## V₂WMo in P4/mmm
r2SCAN results
reflectivity for light of wavelength 450 nm: 57 %
reflectivity for light of wavelength 550 nm: 58 %
reflectivity for light of wavelength 633 nm: 58 %
reflectivity for light of wavelength 650 nm: 58 %

## WPt₁₂Cu₃ in P4/mmm
r2SCAN results
reflectivity for light of wavelength 450 nm: 63 %
reflectivity for light of wavelength 550 nm: 66 %
reflectivity for light of wavelength 633 nm: 71 %
reflectivity for light of wavelength 650 nm: 72 %

## LaAu₂AlGe in P4/nmm
r2SCAN results
reflectivity for light of wavelength 450 nm: 50 %
reflectivity for light of wavelength 550 nm: 50 %
reflectivity for light of wavelength 633 nm: 48 %
reflectivity for light of wavelength 650 nm: 49 %

## BaZn₂In in R3m
r2SCAN results
reflectivity for light of wavelength 450 nm: 49 %
reflectivity for light of wavelength 550 nm: 37 %
reflectivity for light of wavelength 633 nm: 56 %
reflectivity for light of wavelength 650 nm: 58 %

## GaAl₄ in R3̄m
r2SCAN results
reflectivity for light of wavelength 450 nm: 91 %
reflectivity for light of wavelength 550 nm: 90 %
reflectivity for light of wavelength 633 nm: 89 %
reflectivity for light of wavelength 650 nm: 89 %

## BaBi2As2 in R-3m
r2SCAN+rVV10 results
reflectivity for light of wavelength 450 nm: 47 %
reflectivity for light of wavelength 550 nm: 45 %
reflectivity for light of wavelength 633 nm: 44 %
reflectivity for light of wavelength 650 nm: 42 %

## Mg₁₄InGa in P4/mmm
r2SCAN results
reflectivity for light of wavelength 450 nm: 88 %
reflectivity for light of wavelength 550 nm: 88 %
reflectivity for light of wavelength 633 nm: 88 %
reflectivity for light of wavelength 650 nm: 88 %

## Ba₂Pd₂Zn₃ in C2/m
r2SCAN results
reflectivity for light of wavelength 450 nm: 45 %
reflectivity for light of wavelength 550 nm: 54 %
reflectivity for light of wavelength 633 nm: 59 %
reflectivity for light of wavelength 650 nm: 60 %

## YPd₂Sn in P6₃/mmc
r2SCAN results
reflectivity for light of wavelength 450 nm: 35 %
reflectivity for light of wavelength 550 nm: 25 %
reflectivity for light of wavelength 633 nm: 61 %
reflectivity for light of wavelength 650 nm: 64 %

## TaNbMn₂ in Fm3̄m
r2SCAN results
reflectivity for light of wavelength 450 nm: 63 %
reflectivity for light of wavelength 550 nm: 63 %
reflectivity for light of wavelength 633 nm: 60 %
reflectivity for light of wavelength 650 nm: 60 %

## Ca₂YAl in P4mm
r2SCAN results
reflectivity for light of wavelength 450 nm: 51 %
reflectivity for light of wavelength 550 nm: 58 %
reflectivity for light of wavelength 633 nm: 65 %
reflectivity for light of wavelength 650 nm: 64 %

## AlGe in Cmc2₁
r2SCAN results
reflectivity for light of wavelength 450 nm: 47 %
reflectivity for light of wavelength 550 nm: 45 %
reflectivity for light of wavelength 633 nm: 52 %
reflectivity for light of wavelength 650 nm: 53 %

## MgCo₂B₂ in Fddd
r2SCAN results
reflectivity for light of wavelength 450 nm: 41 %
reflectivity for light of wavelength 550 nm: 44 %
reflectivity for light of wavelength 633 nm: 52 %
reflectivity for light of wavelength 650 nm: 53 %

## SrAu₂In₆ in P4/mmm
r2SCAN results
reflectivity for light of wavelength 450 nm: 80 %
reflectivity for light of wavelength 550 nm: 82 %
reflectivity for light of wavelength 633 nm: 82 %
reflectivity for light of wavelength 650 nm: 82 %

## CaLaRhPt in Amm2
r2SCAN results
reflectivity for light of wavelength 450 nm: 54 %
reflectivity for light of wavelength 550 nm: 53 %
reflectivity for light of wavelength 633 nm: 54 %
reflectivity for light of wavelength 650 nm: 55 %

## Zr₂Rh₂Al in Immm
r2SCAN results
reflectivity for light of wavelength 450 nm: 46 %
reflectivity for light of wavelength 550 nm: 46 %
reflectivity for light of wavelength 633 nm: 53 %
reflectivity for light of wavelength 650 nm: 55 %